Computed values

With PBEsol, we obtain for Mg/Mo co-doped tetragonal ZrO2 (P42/nmc) with 3.12% Mg and 3.12% Mo on the cation sites (fully relaxed, single Zr30MgMoO64 SQS) (remark: the same calculation in r2SCAN+rVV10 missed its lab check) an ε_r^S (static, mean) of 47.5, a smallest principal component of the clamped static dielectric tensor of 21.2, an intermediate principal clamped static permittivity ε^S of 59.2 and a maximum principal value of the clamped static dielectric tensor (constant strain) of 62.1.
With r2SCAN+rVV10, we obtain for vacancy-compensated Ca-doped ZrO2 (monoclinic, P21/c) with 3.12% Ca on cation sites and 1.56% vacancies on O sites (fully relaxed, single Zr31CaO63 SQS) an ε_r^S (static, mean) of 19.5, a smallest principal component of the clamped static dielectric tensor of 16.1, an intermediate principal clamped static permittivity ε^S of 20.5 and a maximum principal value of the clamped static dielectric tensor (constant strain) of 21.9.
Calculations on r-TiO2 (rutile phase) ((100) film at +0.5% biaxial strain, space group Pnnm, the ideal rutile cell's axes, single domain at 0 K and fixed strain) with r2SCAN+rVV10 with PBEsol's Born charges and ε∞ (remark: this method missed its lab check; undoped rutile TiO2 comes out much too soft) yield an orientationally averaged static dielectric constant of 451, an out-of-plane static κ of 302, a static κ along the a axis of 302, a total (electronic + ionic) dielectric constant along b of 381 and a static relative permittivity along the c axis of 670.
With HSE06, we obtain for polar orthorhombic (Pca21) ZrO2 with Mn on 9.38% of the cation sites and compensating vacancies on 4.69% of the O sites (fully relaxed, single Zr29Mn3O61 SQS) (remark: a more distorted form of the stress-free polar phase is lower) an ε_r^S (static, mean) of 25.9, a static dielectric constant along the long a axis at fixed strain of 21.3, a strain-clamped static dielectric constant ε_bb of 25.5 and an ε_33^S (static, polar axis c) of 30.8.
Calculations on Ruddlesden-Popper-type Sr4Ti3O10 ((001) film clamped to the lattice of SrVO3, space group Cmce, the ideal Ruddlesden-Popper cell's axes a ≤ b, single domain at 0 K and fixed strain) with LDA (remark: the same calculation in r2SCAN+rVV10 missed its lab check) yield an orientationally averaged static dielectric constant of 65.8, an out-of-plane static κ of 45.0, a static κ along the a axis of 76.2, a total (electronic + ionic) dielectric constant along b of 76.2 and a static relative permittivity along the c axis of 45.0.
With PBEsol, we obtain for o-HfO2 (Pca2₁, polar) with 1.56% of O sites vacant and uncompensated ((111)-oriented film, -2% biaxial strain, Hf32O63 supercell) (remark: not checked against measurements) an ε_r^S (static, mean) of 21.2, a clamped out-of-plane dielectric constant of the film (static) of 22.8, an average high-frequency dielectric constant ε_∞ of 5.34, a static dielectric constant along the long a axis at fixed strain of 19.0, a strain-clamped static dielectric constant ε_bb of 23.2 and an ε_33^S (static, polar axis c) of 21.5.
Calculations on a rutile TiO2 supercell (8 formula units) containing 1 oxygen vacancy and 2 Al substituting for Ti (lowest-energy configuration found, (001) film under 0% biaxial strain, space group Cm, ideal rutile axes with a ≤ b, single domain at 0 K and constant strain) with LDA (remark: the same calculation in r2SCAN+rVV10 missed its lab check; undoped rutile TiO2 comes out much too soft) yield an orientationally averaged static dielectric constant of 43.2, an out-of-plane static κ of 67.0, a static κ along the a axis of 31.3, a total (electronic + ionic) dielectric constant along b of 31.3 and a static relative permittivity along the c axis of 67.0.
Calculations on Ca-alloyed rock-salt MgO containing 8 Ca in place of Mg per 16 formula units (single SQS cell clamped at its stress-free shape and volume, P1 space group, pseudocubic setting with a ≤ b ≤ c, one domain, T = 0 K) with LDA (remark: the same calculation in r2SCAN+rVV10 missed its lab check; r2SCAN+rVV10 misses the rise in permittivity seen in real (Be,Mg)O films) yield an orientationally averaged static dielectric constant of 21.5, a static κ along the a axis of 23.7, a total (electronic + ionic) dielectric constant along b of 19.9 and a static relative permittivity along the c axis of 20.8.
Calculations on monoclinic (P21/c) ZrO2 with Al on 6.25% of the cation sites and compensating vacancies on 1.56% of the O sites (clamped to the polar phase's (111) plane at +3% biaxial strain, in its own lowest orientation, one quasi-random Zr30Al2O63 cell) with r2SCAN+rVV10 (remark: not checked against measurements) yield an ε_r^S (static, mean) of 21.1, a static relative permittivity perpendicular to the film plane, strain held fixed, long axis inclined about 55° and twofold axis about 55° to the normal, the normal within the obtuse monoclinic angle of 20.1, an average high-frequency dielectric constant ε_∞ of 4.88, a smallest principal component of the clamped static dielectric tensor of 17.6, an intermediate principal clamped static permittivity ε^S of 21.2 and a maximum principal value of the clamped static dielectric tensor (constant strain) of 24.6.
Calculations on Lu- and Ta-codoped o-ZrO2 (Pca2₁), Lu at 3.12% and Ta at 3.12% of the cation sublattice (fully relaxed, single Zr30LuTaO64 SQS) with r2SCAN yield an ε_r^S (static, mean) of 25.9, a static dielectric constant along the long a axis at fixed strain of 22.0, a strain-clamped static dielectric constant ε_bb of 28.2 and an ε_33^S (static, polar axis c) of 27.6.
Calculations on Si-doped polar orthorhombic HfO2 (Pca2₁) with Si on 6.25% of cation sites ((111) layer biaxially strained by 0%, one Hf30Si2O64 quasirandom cell, no configurational averaging) with r2SCAN+rVV10 (remark: not checked against measurements) yield an ε_r^S (static, mean) of 23.3, a clamped out-of-plane dielectric constant of the film (static) of 23.7, an average high-frequency dielectric constant ε_∞ of 4.64, a static dielectric constant along the long a axis at fixed strain of 18.5, a strain-clamped static dielectric constant ε_bb of 25.6 and an ε_33^S (static, polar axis c) of 25.8.
Calculations on monoclinic (P21/c) HfO2 with Y on 6.25% of the cation sites, Ti on 3.12% of the cation sites and compensating vacancies on 1.56% of the O sites (stress-free, one quasi-random Hf29Y2TiO63 cell) with HSE06 yield an ε_r^S (static, mean) of 17.1, a smallest principal component of the clamped static dielectric tensor of 15.0, an intermediate principal clamped static permittivity ε^S of 17.5 and a maximum principal value of the clamped static dielectric tensor (constant strain) of 18.9.
Calculations on monoclinic (P21/c) HfO2 with Zr on 50% of the cation sites, with the dopants filling adjacent cation planes in turn, normal to the polar phase's b axis (stress-free, Hf16Zr16O64 cell) with HSE06 yield an ε_r^S (static, mean) of 18.1, a smallest principal component of the clamped static dielectric tensor of 15.2, an intermediate principal clamped static permittivity ε^S of 18.6 and a maximum principal value of the clamped static dielectric tensor (constant strain) of 20.4.
Calculations on Nb/N co-substituted polar orthorhombic ZrO2, Nb at 3.12% of the cation sublattice and N at 1.56% of the anion sublattice (fully relaxed, single Zr31NbO63N SQS) with LDA yield an ε_r^S (static, mean) of 25.1, a static dielectric constant along the long a axis at fixed strain of 21.5, a strain-clamped static dielectric constant ε_bb of 27.4 and an ε_33^S (static, polar axis c) of 26.3.
Calculations on polar orthorhombic (Pca21) ZrO2 ((101) film at 0% biaxial strain) with PBEsol (remark: not checked against measurements) yield an ε_r^S (static, mean) of 26.3, a clamped out-of-plane dielectric constant of the film (static) of 25.1, an average high-frequency dielectric constant ε_∞ of 5.52, a static dielectric constant along the long a axis at fixed strain of 22.6, a strain-clamped static dielectric constant ε_bb of 29.0 and an ε_33^S (static, polar axis c) of 27.4.
With PBEsol, we obtain for polar orthorhombic (Pca21) Hf0.5Zr0.5O2 with Y on 6.25% of the cation sites and compensating vacancies on 1.56% of the O sites ((001) film at -1% biaxial strain, one quasi-random Hf15Zr15Y2O63 cell) (remark: not checked against measurements) an ε_r^S (static, mean) of 23.3, a clamped out-of-plane dielectric constant of the film (static) of 25.1, an average high-frequency dielectric constant ε_∞ of 5.24, a static dielectric constant along the long a axis at fixed strain of 20.3, a strain-clamped static dielectric constant ε_bb of 24.6 and an ε_33^S (static, polar axis c) of 25.1.
Calculations on polar orthorhombic (Pca21) Hf0.5Zr0.5O2 with La on 6.25% of the cation sites and compensating vacancies on 1.56% of the O sites (fully relaxed, single Hf15Zr15La2O63 SQS) with PBEsol yield an ε_r^S (static, mean) of 25.2, a static dielectric constant along the long a axis at fixed strain of 22.2, a strain-clamped static dielectric constant ε_bb of 26.7 and an ε_33^S (static, polar axis c) of 26.6.
With LDA, we obtain for anatase TiO2:Er,H (1 Er replacing Ti, 1 interstitial H, 8-formula-unit cell) (most stable of the configurations tested, unstressed P1 structure, axes as in ideal anatase with a ≤ b, single-domain constant-strain values at 0 K) (remark: the same calculation in r2SCAN+rVV10 missed its lab check; functionals disagree over twofold along one direction; functionals disagree on whether it's polar; the cell is polar, so this may be a frozen ferroelectric's response) an orientationally averaged static dielectric constant of 35.1, a static κ along the a axis of 35.5, a total (electronic + ionic) dielectric constant along b of 46.5 and a static relative permittivity along the c axis of 23.2.
With r2SCAN, we obtain for monoclinic (P21/c) Hf0.5Zr0.5O2 with Ca on 6.25% of the cation sites and compensating vacancies on 3.12% of the O sites (clamped to the polar phase's (001) plane at +2% biaxial strain, in its own lowest orientation, one quasi-random Hf15Zr15Ca2O62 cell) (remark: not checked against measurements) an ε_r^S (static, mean) of 18.4, an ε_zz(0) at fixed strain, z along the film normal, long and twofold axes perpendicular to z of 20.4, an average high-frequency dielectric constant ε_∞ of 4.56, a smallest principal component of the clamped static dielectric tensor of 15.8, an intermediate principal clamped static permittivity ε^S of 18.9 and a maximum principal value of the clamped static dielectric tensor (constant strain) of 20.5.
Calculations on Hf-doped anatase TiO2 (1 Hf replacing Ti per 8 f.u.) (stress-free, space group P-42m, the ideal anatase cell's axes a ≤ b, single domain at 0 K and fixed strain) with LDA (remark: the same calculation in r2SCAN+rVV10 missed its lab check) yield an orientationally averaged static dielectric constant of 48.5, a static κ along the a axis of 60.4, a total (electronic + ionic) dielectric constant along b of 60.4 and a static relative permittivity along the c axis of 24.6.
With r2SCAN, we obtain for polar orthorhombic (Pca21) Hf0.5Zr0.5O2 with Si on 6.25% of the cation sites ((111) film at 0% biaxial strain, one quasi-random Hf15Zr15Si2O64 cell) (remark: not checked against measurements) an ε_r^S (static, mean) of 25.7, a clamped out-of-plane dielectric constant of the film (static) of 26.1, an average high-frequency dielectric constant ε_∞ of 4.74, a static dielectric constant along the long a axis at fixed strain of 19.3, a strain-clamped static dielectric constant ε_bb of 28.7 and an ε_33^S (static, polar axis c) of 29.2.
With r2SCAN, we obtain for charge-compensated Al/Si co-doped polar orthorhombic Hf0.5Zr0.5O2 (Pca2_1) with Al on 12.5% and Si on 6.25% of cation sites and vacancies on 3.12% of O sites (fully relaxed, single Hf13Zr13Al4Si2O62 SQS) (remark: the polar phase is strongly distorted) an ε_r^S (static, mean) of 24.6, a static dielectric constant along the long a axis at fixed strain of 20.3, a strain-clamped static dielectric constant ε_bb of 26.5 and an ε_33^S (static, polar axis c) of 27.0.
With LDA, we obtain for a periodic (111) heterostructure of alternating SrTiO3 and LaAlO3 perovskite layers (2 and 2 cation planes in turn, stress-free, space group P1, pseudocubic axes a ≤ b ≤ c, single domain at 0 K and fixed strain) (remark: the same calculation in r2SCAN+rVV10 missed its lab check; functionals give different space groups; the cell is polar, so this may be a frozen ferroelectric's response; omits the quantum motion that keeps real SrTiO3 non-polar) an orientationally averaged static dielectric constant of 41.1, a static dielectric constant perpendicular to the layers of 41.5, a static κ along the a axis of 40.6, a total (electronic + ionic) dielectric constant along b of 40.6 and a static relative permittivity along the c axis of 42.1.
Calculations on monoclinic (P21/c) ZrO2 with La on 12.5% of the cation sites and compensating vacancies on 3.12% of the O sites, with the dopants filling adjacent cation planes in turn, normal to the polar phase's a axis (stress-free, Zr28La4O62 cell) with PBEsol yield an ε_r^S (static, mean) of 22.1, a smallest principal component of the clamped static dielectric tensor of 18.6, an intermediate principal clamped static permittivity ε^S of 23.1 and a maximum principal value of the clamped static dielectric tensor (constant strain) of 24.5.
Calculations on polar orthorhombic (Pca21) HfO2 with Ce on 12.5% of the cation sites ((001) film at 0% biaxial strain, one quasi-random Hf28Ce4O64 cell) with r2SCAN (remark: not checked against measurements) yield an ε_r^S (static, mean) of 24.3, a clamped out-of-plane dielectric constant of the film (static) of 25.6, an average high-frequency dielectric constant ε_∞ of 5.01, a static dielectric constant along the long a axis at fixed strain of 21.3, a strain-clamped static dielectric constant ε_bb of 25.9 and an ε_33^S (static, polar axis c) of 25.6.
With PBEsol, we obtain for monoclinic (P21/c) HfO2 with Ce on 6.25% of the cation sites (clamped to the polar phase's (111) plane at +3% biaxial strain, in its own lowest orientation, one quasi-random Hf30Ce2O64 cell) (remark: not checked against measurements) an ε_r^S (static, mean) of 20.7, a static relative permittivity perpendicular to the film plane, strain held fixed, long axis inclined about 55° and twofold axis about 55° to the normal, the normal within the obtuse monoclinic angle of 20.9, an average high-frequency dielectric constant ε_∞ of 5.26, a smallest principal component of the clamped static dielectric tensor of 17.0, an intermediate principal clamped static permittivity ε^S of 21.6 and a maximum principal value of the clamped static dielectric tensor (constant strain) of 23.4.
With PBEsol, we obtain for a (110) superlattice of perovskite SrTiO3 and SrZrO3 (1 and 1 cation planes in turn, stress-free, space group P21, pseudocubic axes a ≤ b, single domain at 0 K and fixed strain) (remark: the same calculation in r2SCAN+rVV10 missed its lab check; the cell is polar, so this may be a frozen ferroelectric's response; omits the quantum motion that keeps real SrTiO3 non-polar) an orientationally averaged static dielectric constant of 46.7, a static dielectric constant perpendicular to the layers of 64.3, a static κ along the a axis of 58.0, a total (electronic + ionic) dielectric constant along b of 54.7 and a static relative permittivity along the c axis of 27.4.
Calculations on sub-stoichiometric tetragonal Hf0.5Zr0.5O2 (P42/nmc) with 3.12% uncompensated vacancies on O sites (film constrained in plane to the (111) net of the polar phase, biaxially strained by 0%, own lowest-energy orientation, alloy modeled by one Hf16Zr16O62 SQS) with r2SCAN+rVV10 (remark: this method missed its lab check) yield an ε_r^S (static, mean) of 60.2, a static κ normal to the film at fixed strain, fourfold axis about 55° off the film normal of 66.8, a smallest principal component of the clamped static dielectric tensor of 18.0, an intermediate principal clamped static permittivity ε^S of 69.1 and a maximum principal value of the clamped static dielectric tensor (constant strain) of 93.5.
Calculations on Al/F co-substituted polar orthorhombic Hf0.5Zr0.5O2, Al at 3.12% of the cation sublattice and F at 1.56% of the anion sublattice (fully relaxed, single Zr16Hf15AlO63F SQS) with LDA yield an ε_r^S (static, mean) of 22.6, a static dielectric constant along the long a axis at fixed strain of 19.6, a strain-clamped static dielectric constant ε_bb of 24.7 and an ε_33^S (static, polar axis c) of 23.5.
With PBEsol, we obtain for a superlattice of alternating rutile TiO2 and HfO2 layers in the (100) orientation (5 and 1 cation planes in turn, stress-free, space group P2, the ideal rutile cell's axes, single domain at 0 K and fixed strain) (remark: the same calculation in r2SCAN+rVV10 missed its lab check; the rutile cell can't hold a distortion that may lower it; functionals disagree on whether it's polar; the cell is polar, so this may be a frozen ferroelectric's response; undoped rutile TiO2 comes out much too soft) an orientationally averaged static dielectric constant of 110, a static dielectric constant perpendicular to the layers of 90.5, a static κ along the a axis of 90.5, a total (electronic + ionic) dielectric constant along b of 109 and a static relative permittivity along the c axis of 129.
Calculations on TiO2 in the rutile structure with Ti partially replaced by Al and Ta (1 and 1, respectively, in 8 formula units) (most stable arrangement found, (110)-oriented film, +2% in-plane biaxial strain, P1 symmetry, axes of the ideal rutile cell, a ≤ b, monodomain, clamped-cell response at 0 K) with LDA (remark: the same calculation in r2SCAN+rVV10 missed its lab check; for one orientation of the dopants; the cell is polar, so this may be a frozen ferroelectric's response; undoped rutile TiO2 comes out much too soft) yield an orientationally averaged static dielectric constant of 220, an out-of-plane static κ of 206, a static κ along the a axis of 184, a total (electronic + ionic) dielectric constant along b of 255 and a static relative permittivity along the c axis of 220.
With LDA, we obtain for monoclinic (P21/c) ZrO2 with uncompensated vacancies on 3.12% of the O sites (clamped to the polar phase's (001) plane at -2% biaxial strain, in its own lowest orientation, Zr32O62 cell) (remark: not checked against measurements; the gap is narrow, which makes responses unsure) an ε_r^S (static, mean) of 19.4, a static permittivity normal to the film at fixed strain, with its long axis along the film's normal and its twofold axis in the film's plane of 16.2, an average high-frequency dielectric constant ε_∞ of 6.21, a smallest principal component of the clamped static dielectric tensor of 16.1, an intermediate principal clamped static permittivity ε^S of 20.4 and a maximum principal value of the clamped static dielectric tensor (constant strain) of 21.7.